With r²SCAN+rVV10, we obtain for the reaction Ru(tmm)(CO)3 → RuC7H6O3* (in which the surface's O-H bond parts; Ru(tmm)(CO)3 = tricarbonyl(trimethylenemethane)ruthenium) at a full inhibitor layer of aniline (bound by aniline + OH* → C6H6N* + H2O; 3.3 per nm²), less one molecule per cell, on hydroxylated (0001) surface of hexagonal La2O3 with 10.0 OH groups per nm² (1.20 nm² periodic slab model) (remark: the slab has a lower form; the surface has many forms, and lower ones may exist) a d(C–O) of the reacting pair at the TS of 1.83 Å and a d(O–H) of the reacting pair at the TS of 0.97 Å.